Calculated properties

oxygen vacancy with incorporated sulfur near the interface between amorphous HfO2 and the amorphous InGa3Zn2O8 beneath it, 0.7 Å deep in a-InGa3Zn2O8, measured from interface 1 by HSE06 (remark: one site in one model) → net spin magnetic moment in charge state +2 0.00 Bohr magnetons, shortest bond length of the S atom, to O, charge state +2 1.624 angstrom, IAO-based partial atomic charge on S at total charge +2 0.02 e
an O vacancy near the interface of SiO2 on Si(001), 0.2 Å into the Si from interface 2, at a site bonded to 2 Si by HSE06 (remark: one site in one model) → net spin magnetic moment in charge state +1 1 Bohr magnetons, R_min(Si-Si) across the vacancy (charge +1) 4.55 angstrom, largest Hirshfeld-projected spin on any one atom, an Si atom, charge state +1 0.56 Bohr magnetons
Cr atom at an interstitial site inside a suspended 2H-MoSe2 monolayer by HSE06 (remark: the same atoms are lower as another defect; such sites, shapes and spins missed their lab check) → overall spin moment when the charge is 0 2 Bohr magnetons, d(Cr–Mo) to the nearest neighbour at q = 0 2.31 angstrom, Bader charge of the Cr atom in charge state 0 0.81 e, overall spin moment when the charge is -1 3 Bohr magnetons, d(Cr–Mo) to the nearest neighbour at q = -1 2.33 angstrom, Bader charge of the Cr atom in charge state -1 0.77 e
near-interface oxygen vacancy in a-Al2O3/a-InGaZn4O7, site in the amorphous Al2O3 film, 2.1 Å off interface 2, CN = 3 (Al) by HSE06 (remark: one site in one model) → net spin magnetic moment in charge state 0 0.00 Bohr magnetons, R_min(Al-Al) across the vacancy (charge 0) 2.56 angstrom
an O vacancy with added 2 F near the interface of amorphous SiO2 on amorphous InGaZnO4 (model 2), 2.3 Å into the amorphous InGaZnO4 from interface 1 by HSE06 (remark: one site in one model) → net spin magnetic moment in charge state 0 0.00 Bohr magnetons
Cr atom at an interstitial site inside a suspended 2H-MoS2 monolayer by HSE06 (remark: the same atoms are lower as another defect; may be a broken-symmetry spin state; such sites, shapes and spins missed their lab check) → overall spin moment when the charge is +1 1 Bohr magnetons, overall spin moment when the charge is 0 0.0 Bohr magnetons, overall spin moment when the charge is -1 1 Bohr magnetons
O vacancy with added H near the interface of SiO2 on 4H-SiC(11-20), 0.6 Å deep in a-SiO2, measured from interface 1 by HSE06 (remark: one site in one model; the passivant doesn't stay bonded at the defect) → net spin magnetic moment in charge state +2 1 Bohr magnetons, shortest bond length of the H atom, to O, charge state +2 1 angstrom, IAO-based partial atomic charge on H at total charge +2 0.42 e, largest Hirshfeld-projected spin on any one atom, an Si atom, charge state +2 0.23 Bohr magnetons
freestanding 2H-phase WS2 monolayer with one W atom replaced by Nb under 2% in-plane biaxial tension by HSE06 (remark: such sites, shapes and spins missed their lab check) → overall spin moment when the charge is -1 0.0 Bohr magnetons, d(Nb–S) to the nearest neighbour at q = -1 2.46 angstrom, Bader charge of the Nb atom in charge state -1 1.70 e